First-principles data

formula	system	method	remark	result
the reaction Mo(EtCp)* → Mo* + (EtCp)* on Mo(110)	-	harmonic transition-state theory on rev-vdW-DF2	this method missed its lab check on barriers	log10 of the forward rate coefficient in s⁻¹ at 200 °C 9.8; log10 of the forward rate coefficient in s⁻¹ at 300 °C 10.4; log10 of the forward rate coefficient in s⁻¹ at 400 °C 10.8; lg(k_rev/s⁻¹) at 300 °C, site-normalised, unit coverages 10.2
decomposition of adsorbed SiCl(CH₃)₃ to adsorbed SiCl(CH₃)₂ and adsorbed CH₃ on the Ir(111) surface	-	harmonic transition-state theory on RPBE//rev-vdW-DF2	a lower path, on which other bonds change too, may exist; the reactant is unbound in this method, so this means little	log10 of the forward rate coefficient in s⁻¹ at 200 °C -4.0; log10 of the forward rate coefficient in s⁻¹ at 300 °C -1.3; log10 of the forward rate coefficient in s⁻¹ at 400 °C 0.6
the reaction CH2NH* → CH2N* + H* on Al-terminated Al3Ti(110)	-	harmonic transition-state theory on RPBE//rev-vdW-DF2	-	log10 of the forward rate coefficient in s⁻¹ at 200 °C 6.1; log10 of the forward rate coefficient in s⁻¹ at 300 °C 7.3; log10 of the forward rate coefficient in s⁻¹ at 400 °C 8.2; lg(k_rev/s⁻¹) at 300 °C, site-normalised, unit coverages 3.8; log10 of the reaction probability per gas-surface collision at 300 °C -3.8
the reaction cyclo[C(CHC)CCHCHCH]* → cyclo[C(CHC)CCCHCH]* + H* on Rh(211)	-	harmonic transition-state theory on rev-vdW-DF2	this method missed its lab check on barriers	log10 of the forward rate coefficient in s⁻¹ at 200 °C 7.3; log10 of the forward rate coefficient in s⁻¹ at 300 °C 8.3; log10 of the forward rate coefficient in s⁻¹ at 400 °C 9.1; lg(k_rev/s⁻¹) at 300 °C, site-normalised, unit coverages 8.0
conversion of adsorbed CCHCHC and adsorbed oxygen into adsorbed CCHCC and adsorbed OH on Co(0001)	-	harmonic transition-state theory on RPBE//rev-vdW-DF2	-	200 °C forward rate constant per site at unit coverages, log10(k/s⁻¹) -5.2; 300 °C forward rate constant per site at unit coverages, log10(k/s⁻¹) -1.9; 400 °C forward rate constant per site at unit coverages, log10(k/s⁻¹) 0.4; lg(k_rev/s⁻¹) at 300 °C, site-normalised, unit coverages 3.1
reaction Ru(chd)(CO)3* → Ru(chd)(CO)2* + CO* on Ru(0001) precovered with 3.8 NH per nm²	1.59 nm² cell, chd: 1,3-cyclohexadiene	harmonic transition-state theory on optB88-vdW//rev-vdW-DF2	the same calculation in rev-vdW-DF2 missed its lab check on clean surfaces' barriers; may be too fast, as any rise to the separated fragments isn't counted	log10 of the forward rate coefficient in s⁻¹ at 200 °C 12.5; log10 of the forward rate coefficient in s⁻¹ at 300 °C 12.6; log10 of the forward rate coefficient in s⁻¹ at 400 °C 12.6; log₁₀ of the reaction probability per gas-surface collision at 300 °C, without blocking by the layer 0.0
*Al(CH₃)F → *Al(CH₃) + *F over W(110)	-	harmonic transition-state theory on r²SCAN+rVV10//rev-vdW-DF2	the same calculation in rev-vdW-DF2 missed its lab check on barriers	log10 of the forward rate coefficient in s⁻¹ at 200 °C 8.1; log10 of the forward rate coefficient in s⁻¹ at 300 °C 9.0; log10 of the forward rate coefficient in s⁻¹ at 400 °C 9.6; lg(k_rev/s⁻¹) at 300 °C, site-normalised, unit coverages 10.3
reaction Ti(C6H6)* → Ti(cyclo[CCHCHCHCHCH])* + H* on Si-terminated C54-TiSi2(111)	-	harmonic transition-state theory on RPBE//rev-vdW-DF2	the barrier may be too low, as DFT didn't follow the whole path	log10 of the forward rate coefficient in s⁻¹ at 200 °C -8.2; log10 of the forward rate coefficient in s⁻¹ at 300 °C -4.6; log10 of the forward rate coefficient in s⁻¹ at 400 °C -2.1; lg(k_rev/s⁻¹) at 300 °C, site-normalised, unit coverages 0.6
OH* → H* + O* on Si-terminated Mo₃Si(110)	-	harmonic transition-state theory on r²SCAN+rVV10//rev-vdW-DF2	the same calculation in rev-vdW-DF2 missed its lab check on barriers	log10 of the forward rate coefficient in s⁻¹ at 200 °C 2.2; log10 of the forward rate coefficient in s⁻¹ at 300 °C 4.0; log10 of the forward rate coefficient in s⁻¹ at 400 °C 5.2; lg(k_rev/s⁻¹) at 300 °C, site-normalised, unit coverages 5.1
the reaction SiCl3F* → SiCl2F* + Cl* on Si-terminated PtSi(011) (axes b < a < c)	-	harmonic transition-state theory on RPBE//rev-vdW-DF2	the reactant is unbound in this method, so this means little	log10 of the forward rate coefficient in s⁻¹ at 200 °C 5.3; log10 of the forward rate coefficient in s⁻¹ at 300 °C 6.5; log10 of the forward rate coefficient in s⁻¹ at 400 °C 7.4
the reaction SiH3SiH2SiH2* → SiH2SiH2* + SiH3* on Si-terminated ZrSi2(021) (axes c < a < b)	-	harmonic transition-state theory on optB88-vdW//rev-vdW-DF2	the same calculation in rev-vdW-DF2 missed its lab check on barriers	log10 of the forward rate coefficient in s⁻¹ at 200 °C 6.7; log10 of the forward rate coefficient in s⁻¹ at 300 °C 7.8; log10 of the forward rate coefficient in s⁻¹ at 400 °C 8.5; lg(k_rev/s⁻¹) at 300 °C, site-normalised, unit coverages -4.5
CCHCHC* → CHCHC* + C* on the Al-terminated θ-CuAl₂ (001) surface	-	harmonic transition-state theory on RPBE//rev-vdW-DF2	-	log10 of the forward rate coefficient in s⁻¹ at 200 °C 0.9; log10 of the forward rate coefficient in s⁻¹ at 300 °C 3.1; log10 of the forward rate coefficient in s⁻¹ at 400 °C 4.6; lg(k_rev/s⁻¹) at 300 °C, site-normalised, unit coverages 3.3
*SiCl₂(CH₃)₂ → *SiCl(CH₃)₂ + *Cl over Cu(111)	-	harmonic transition-state theory on rev-vdW-DF2	this method missed its lab check on barriers	log10 of the forward rate coefficient in s⁻¹ at 200 °C 3.0; log10 of the forward rate coefficient in s⁻¹ at 300 °C 4.6; log10 of the forward rate coefficient in s⁻¹ at 400 °C 5.8; lg(k_rev/s⁻¹) at 300 °C, site-normalised, unit coverages 1.9; log10 of the reaction probability per gas-surface collision at 300 °C -8.0
CH₃C(CH₃)N(a) → CH₃C(CH₂)N(a) + H(a) on NiSi(111)-Ni/Si	-	harmonic transition-state theory on RPBE//rev-vdW-DF2	-	log10 of the forward rate coefficient in s⁻¹ at 200 °C 5.5; log10 of the forward rate coefficient in s⁻¹ at 300 °C 6.9; log10 of the forward rate coefficient in s⁻¹ at 400 °C 7.9; lg(k_rev/s⁻¹) at 300 °C, site-normalised, unit coverages 2.8
the reaction Ta(NH)I2* + H* → Ta(NH)I* + HI* on N-terminated ε-TaN(10-11)	-	harmonic transition-state theory on r²SCAN+rVV10//rev-vdW-DF2	the same calculation in rev-vdW-DF2 missed its lab check on barriers; no saddle, and the path may rise further	200 °C forward rate constant per site at unit coverages, log10(k/s⁻¹) -18.8; 300 °C forward rate constant per site at unit coverages, log10(k/s⁻¹) -13.3; 400 °C forward rate constant per site at unit coverages, log10(k/s⁻¹) -9.5; lg(k_rev/s⁻¹) at 300 °C, site-normalised, unit coverages 8.8
CNH₂* → NH₂* + C* on Al/Ir-terminated IrAl(110)	-	harmonic transition-state theory on optB88-vdW//rev-vdW-DF2	the same calculation in rev-vdW-DF2 missed its lab check on barriers; the surface itself rearranges	log10 of the forward rate coefficient in s⁻¹ at 200 °C -2.2; log10 of the forward rate coefficient in s⁻¹ at 300 °C 0.5; log10 of the forward rate coefficient in s⁻¹ at 400 °C 2.4; lg(k_rev/s⁻¹) at 300 °C, site-normalised, unit coverages 8.0
reaction SiCl2SiCl3* → SiCl3* + SiCl2* on Si-terminated tetragonal MoSi2(112) precovered with 3.2 CH per nm²	supercell area of 1.24 nm²	harmonic transition-state theory on rev-vdW-DF2	this method missed its lab check on clean surfaces' barriers; the barrier may be too high, as the path starts above the reactants' lowest state; the surface itself rearranges	log10 of the forward rate coefficient in s⁻¹ at 200 °C 3.8; log10 of the forward rate coefficient in s⁻¹ at 300 °C 5.3; log10 of the forward rate coefficient in s⁻¹ at 400 °C 6.3
the reaction WO(OH)* → WO2* + H* on Si-terminated tetragonal WSi2(112)	-	harmonic transition-state theory on r²SCAN+rVV10//rev-vdW-DF2	the same calculation in rev-vdW-DF2 missed its lab check on barriers	log10 of the forward rate coefficient in s⁻¹ at 200 °C 2.1; log10 of the forward rate coefficient in s⁻¹ at 300 °C 3.8; log10 of the forward rate coefficient in s⁻¹ at 400 °C 5.1
the reaction SiHCl3* → SiCl3* + H* on Co/Si-terminated CoSi(100) precovered with 7.7 O per nm²	1.17 nm² cell	harmonic transition-state theory on optB88-vdW//rev-vdW-DF2	the same calculation in rev-vdW-DF2 missed its lab check on clean surfaces' barriers; the surface itself rearranges; the layer rearranges into a lower form than its reference; an adsorbed state may be short-lived; it may split as it lands; the layer has a lower arrangement that the search missed; counts from the reactant's rearranged layer; the barrier may be too low, as DFT didn't follow the whole path	log10 of the forward rate coefficient in s⁻¹ at 200 °C 9.3; log10 of the forward rate coefficient in s⁻¹ at 300 °C 9.8; log10 of the forward rate coefficient in s⁻¹ at 400 °C 10.2
surface reaction MoCl₄(ads) → MoCl₃(ads) + Cl(ads) on the Mo/N-terminated (001) plane of β-Mo₂N	-	harmonic transition-state theory on rev-vdW-DF2	this method missed its lab check on barriers; it probably has a faster way to split	log10 of the forward rate coefficient in s⁻¹ at 200 °C 7.0; log10 of the forward rate coefficient in s⁻¹ at 300 °C 8.0; log10 of the forward rate coefficient in s⁻¹ at 400 °C 8.7; lg(k_rev/s⁻¹) at 300 °C, site-normalised, unit coverages 8.8; log10 of the reaction probability per gas-surface collision at 300 °C 0.0
CH₃CH(CH₃)OH* ⟶ CH₃CH(CH₃)O* + H* at the Al-terminated (110) facet of γ-phase TiAl	-	harmonic transition-state theory on RPBE//rev-vdW-DF2	-	log10 of the forward rate coefficient in s⁻¹ at 200 °C 8.6; log10 of the forward rate coefficient in s⁻¹ at 300 °C 9.4; log10 of the forward rate coefficient in s⁻¹ at 400 °C 9.9; lg(k_rev/s⁻¹) at 300 °C, site-normalised, unit coverages 1.3; log10 of the reaction probability per gas-surface collision at 300 °C -5.2
reaction Al(CH3CH(CH2)CH3)(EtCp)* → Al(CH3CH(CH2)CH3)* + (EtCp)* on Al-terminated RuAl(100)	-	harmonic transition-state theory on rev-vdW-DF2	this method missed its lab check on barriers	log10 of the forward rate coefficient in s⁻¹ at 200 °C 3.7; log10 of the forward rate coefficient in s⁻¹ at 300 °C 5.4; log10 of the forward rate coefficient in s⁻¹ at 400 °C 6.6; lg(k_rev/s⁻¹) at 300 °C, site-normalised, unit coverages 7.0
Ti(NH)F₃* → TiF₃* + NH* on N/Ti-terminated TiN(100)	-	harmonic transition-state theory on rev-vdW-DF2	this method missed its lab check on barriers	log10 of the forward rate coefficient in s⁻¹ at 200 °C -14.3; log10 of the forward rate coefficient in s⁻¹ at 300 °C -9.4; log10 of the forward rate coefficient in s⁻¹ at 400 °C -5.9; lg(k_rev/s⁻¹) at 300 °C, site-normalised, unit coverages 7.6
C₂H₅(ads) → CH₃CH(ads) + H(ads) on Si-terminated IrSi(011) (axes b < a < c)	-	harmonic transition-state theory on rev-vdW-DF2	this method missed its lab check on barriers	log10 of the forward rate coefficient in s⁻¹ at 200 °C 2.6; log10 of the forward rate coefficient in s⁻¹ at 300 °C 4.3; log10 of the forward rate coefficient in s⁻¹ at 400 °C 5.5; lg(k_rev/s⁻¹) at 300 °C, site-normalised, unit coverages 8.5